Calculated properties

formula & symmetry & system & theory & remark & result \\
\hline
D03 triiron aluminide & - & u: 2.5, j: 0.82, double counting: fixed, bands: r2scan, kelvin: 600 & r2SCAN+DMFT at 600 K with U = 2.5 eV, J = 0.82 eV and a fixed double counting, paramagnetic, with an assumed rate for phonons & - & ρ (paramagnetic, DMFT, T = 600 K) 193 μΩ cm; paramagnetic DMFT Seebeck coefficient at 600 K -34.6 uV/K \\
Co₄Ga₅Mn & P4/mmm & j: 0.2, double counting: fixed, bands: r2scan, kelvin: 600 & r2SCAN+DMFT at 600 K with J = 0.2 eV and a fixed double counting, paramagnetic, with an assumed rate for phonons & with mostly assumed scattering & ρ (paramagnetic, DMFT, T = 600 K) 66 μΩ cm \\
epsilon-Fe₃Ge & - & j: 1.05, double counting: fixed, bands: r2scan, kelvin: 600 & r2SCAN+DMFT at 600 K with J = 1.05 eV and a fixed double counting, paramagnetic, with an assumed rate for phonons & - & ρ (paramagnetic, DMFT, T = 600 K) 137 μΩ cm; paramagnetic DMFT Seebeck coefficient at 600 K -5.2 uV/K \\
NaFe4As2 & R-3m & - & r2SCAN+DMFT at 600 K with a fixed double counting, paramagnetic, with an assumed rate for phonons & - & ρ (paramagnetic, DMFT, T = 600 K) 225 μΩ cm; paramagnetic DMFT Seebeck coefficient at 600 K -7 uV/K \\
MnNiSi₂ & P2₁/m & double counting: fixed, bands: r2scan, kelvin: 600 & r2SCAN+DMFT at 600 K with a fixed double counting, paramagnetic, with an assumed rate for phonons & with mostly assumed scattering & ρ (paramagnetic, DMFT, T = 600 K) 124 μΩ cm \\
B2 MnZn & Pm3̄m & j: 0.45, double counting: fixed, bands: r2scan, kelvin: 600 & r2SCAN+DMFT at 600 K with J = 0.45 eV and a fixed double counting, paramagnetic, with an assumed rate for phonons & - & ρ (paramagnetic, DMFT, T = 600 K) 157 μΩ cm; paramagnetic DMFT Seebeck coefficient at 600 K -5 uV/K \\
B20 manganese monogermanide & - & - & r2SCAN+DMFT at 600 K with a fixed double counting, paramagnetic, with an assumed rate for phonons & - & ρ (paramagnetic, DMFT, T = 600 K) 220 μΩ cm \\
HfMn₆Sn₆ & P6/mmm & - & r2SCAN+DMFT at 600 K with a fixed double counting, paramagnetic, with an assumed rate for phonons & - & ρ (paramagnetic, DMFT, T = 600 K) 213 μΩ cm \\
Y2FeCo2 & Immm & j: 1.1, double counting: fixed, bands: r2scan, kelvin: 600 & r2SCAN+DMFT at 600 K with J = 1.1 eV and a fixed double counting, paramagnetic, with an assumed rate for phonons & - & ρ (paramagnetic, DMFT, T = 600 K) 117 μΩ cm; paramagnetic DMFT Seebeck coefficient at 600 K 4 uV/K \\
MnPd₄ & I4/m & double counting: fixed, bands: pbesol, kelvin: 600 & PBEsol+DMFT at 600 K with a fixed double counting, paramagnetic, with an assumed rate for phonons & with mostly assumed scattering & ρ (paramagnetic, DMFT, T = 600 K) 44 μΩ cm; paramagnetic DMFT Seebeck coefficient at 600 K -54.2 uV/K \\
CsCr2Se4 & P2/m & u: 7.5, double counting: fixed, bands: r2scan, kelvin: 600 & r2SCAN+DMFT at 600 K with U = 7.5 eV and a fixed double counting, paramagnetic, with an assumed rate for phonons & - & ρ (paramagnetic, DMFT, T = 600 K) 320 μΩ cm \\
Fe₅Pt₄ & I4/mmm & j: 0.95, double counting: fixed, bands: r2scan, kelvin: 600 & r2SCAN+DMFT at 600 K with J = 0.95 eV and a fixed double counting, paramagnetic, with an assumed rate for phonons & - & ρ (paramagnetic, DMFT, T = 600 K) 89 μΩ cm; paramagnetic DMFT Seebeck coefficient at 600 K -5 uV/K \\
Fe8Si & I4/mmm & - & r2SCAN+DMFT at 600 K with a fixed double counting, paramagnetic, with an assumed rate for phonons & - & ρ (paramagnetic, DMFT, T = 600 K) 70 μΩ cm \\
Fe₃Rh & P4/mmm & j: 1.1, double counting: fixed, bands: r2scan, kelvin: 600 & r2SCAN+DMFT at 600 K with J = 1.1 eV and a fixed double counting, paramagnetic, with an assumed rate for phonons & - & ρ (paramagnetic, DMFT, T = 600 K) 94 μΩ cm; paramagnetic DMFT Seebeck coefficient at 600 K 1 uV/K \\
GaMg₃Ni₂ & Fd3̄m & double counting: fixed, bands: pbesol, kelvin: 600 & PBEsol+DMFT at 600 K with a fixed double counting, paramagnetic, with an assumed rate for phonons & with mostly assumed scattering & ρ (paramagnetic, DMFT, T = 600 K) 33 μΩ cm; paramagnetic DMFT Seebeck coefficient at 600 K -31.7 uV/K \\
Co₄GaMn₃ & I4/mmm & - & r2SCAN+DMFT at 600 K with a fixed double counting, paramagnetic, with an assumed rate for phonons & - & ρ (paramagnetic, DMFT, T = 600 K) 153 μΩ cm; paramagnetic DMFT Seebeck coefficient at 600 K 14 uV/K \\
Fe₃Ga₂Mn₃ & P6̄m2 & double counting: fixed, bands: r2scan, kelvin: 600 & r2SCAN+DMFT at 600 K with a fixed double counting, paramagnetic, with an assumed rate for phonons & - & ρ (paramagnetic, DMFT, T = 600 K) 156 μΩ cm; paramagnetic DMFT Seebeck coefficient at 600 K -1 uV/K \\
quadruple perovskite BiCu₃Mn₄O₁₂ & - & double counting: fixed, bands: pbesol, kelvin: 600 & PBEsol+DMFT at 600 K with a fixed double counting, paramagnetic, with an assumed rate for phonons & - & ρ (paramagnetic, DMFT, T = 600 K) 526 μΩ cm; paramagnetic DMFT Seebeck coefficient at 600 K -40.3 uV/K \\
Fe5Co3 & Im-3m & j: 1.3, double counting: fixed, bands: r2scan, kelvin: 600 & r2SCAN+DMFT at 600 K with J = 1.3 eV and a fixed double counting, paramagnetic, with an assumed rate for phonons & - & ρ (paramagnetic, DMFT, T = 600 K) 123 μΩ cm; paramagnetic DMFT Seebeck coefficient at 600 K 1 uV/K \\
cubic perovskite strontium chromite & Pm3̄m & j: 0.2, double counting: following, bands: r2scan, kelvin: 600 & r2SCAN+DMFT at 600 K with J = 0.2 eV, paramagnetic, with an assumed rate for phonons & with mostly assumed scattering & ρ (paramagnetic, DMFT, T = 600 K) 71 μΩ cm \\
Fe4Ga & I4/m & - & r2SCAN+DMFT at 600 K with a fixed double counting, paramagnetic, with an assumed rate for phonons & - & ρ (paramagnetic, DMFT, T = 600 K) 102 μΩ cm; paramagnetic DMFT Seebeck coefficient at 600 K -1 uV/K \\
Ba₃InO₉Ru₂ & P6₃/mmc & j: 0.1, double counting: following, bands: r2scan, kelvin: 600 & r2SCAN+DMFT at 600 K with J = 0.1 eV, paramagnetic, with an assumed rate for phonons & - & ρ (paramagnetic, DMFT, T = 600 K) 894 μΩ cm \\
AlFeMn & P6₃/mmc & double counting: fixed, bands: r2scan, kelvin: 600 & r2SCAN+DMFT at 600 K with a fixed double counting, paramagnetic, with an assumed rate for phonons & - & ρ (paramagnetic, DMFT, T = 600 K) 143 μΩ cm; paramagnetic DMFT Seebeck coefficient at 600 K -10 uV/K \\
Al₆Fe₅ & I4/mmm & double counting: fixed, bands: r2scan, kelvin: 600 & r2SCAN+DMFT at 600 K with a fixed double counting, paramagnetic, with an assumed rate for phonons & with mostly assumed scattering & ρ (paramagnetic, DMFT, T = 600 K) 60 μΩ cm \\